DFT results

Crystal & Space group & Method & Result & measured \\
\hline
RhSbSe & P2$_1$3, No. 198 & HSEsol & calculated least direct gap 1.60 eV; density 8.76 g/cm³ & density = 8.56 g/cm³ (pyrite type, 298 K, ordered, X-ray density) \\
WCuCsSe$_4$ & P4/n, No. 85 & HSE & calculated least direct gap 2.13 eV & - \\
dicesium sodium hexacyanocobaltate & Fm-3m, No. 225 & r²SCAN & calculated least direct gap 4.90 eV & - \\
LiNa$_5$O$_3$ & P2/c, No. 13 & GGA-PBE & calculated least direct gap 1.96 eV & - \\
thallium monobromide & P2$_1$2$_1$2$_1$, No. 19 & HSE & calculated least direct gap 3.07 eV & TlBr (Pm-3m): smallest direct gap = 3.02 eV \\
CaGeF$_6$ & Fm-3m, No. 225 & r2SCAN0 & calculated least direct gap 10.37 eV; density 2.90 g/cm³; energy above competing phases -39 meV/atom & - \\
ZnSiTe$_3$ & C2/m, No. 12 & HSE & calculated least direct gap 1.43 eV & - \\
Li5CuO4 & P-1 & HSE & calculated least direct gap 2.83 eV & - \\
AuRb$_2$Sb & Cmcm, No. 63 & HSEsol & calculated least direct gap 1.57 eV; calculated band gap with spin-orbit coupling 1.50 eV; density 5.55 g/cm³; energy above competing phases -40 meV/atom & - \\
AlTl$_2$LiF$_6$ & Fm-3m, No. 225 & HSE & calculated least direct gap 5.51 eV & - \\
Mn$_4$NiNa$_2$Cl$_{13}$ & P-1, No. 2 & r2SCAN+U & calculated least direct gap 0.36 eV & - \\
Mn$_2$ReLiH$_6$ & R-3, No. 148 & r2SCAN+rVV10 & calculated least direct gap 1.87 eV & - \\
IrSiTe$_3$ & R-3, No. 148 & HSE & calculated least direct gap 1.53 eV & - \\
PdBeF$_6$ & R-3, No. 148 & r²SCAN & calculated least direct gap 2.16 eV & - \\
bismuth(I) bromide & C2/m, No. 12 & HSE & calculated least direct gap 1.44 eV & - \\
LiSbS2 & C2/c & HSE & calculated least direct gap 2.66 eV & - \\